Calculated properties

| compound | symmetry | case | functional | remark | result |
|---|---|---|---|---|---|
| MgHfPtPd | F-43m, No. 216 | - | OFR2 | - | electronic DOS in a window of about ±0.2 eV centered on the Fermi energy 0.523 states/eV per atom; avg. Fermi velocity v_F 6.272 10⁵ m/s |
| Ti4C2AsP | P-6m2, No. 187 | (11-20) facet, 6.3-Å-thick slab | HSE06 | - | electronic DOS in a window of about ±0.2 eV centered on the Fermi energy 0.455 states/eV per atom |
| NpIr2Si2 | P4/nmm, No. 129 | (100) facet, 8.2-Å-thick slab | r2SCAN | not the ground state | electronic DOS in a window of about ±0.2 eV centered on the Fermi energy 0.852 states/eV per atom; spin polarization P close to the Fermi level 51.47 %; largest on-site spin moment 3.745 μ_B |
| CrCo3 | I4/mmm, No. 139 | (100) facet, 3.5-Å-thick slab | r2SCAN | - | electronic DOS in a window of about ±0.2 eV centered on the Fermi energy 0.842 states/eV per atom; spin polarization P close to the Fermi level -45.89 %; largest on-site spin moment 3.835 μ_B |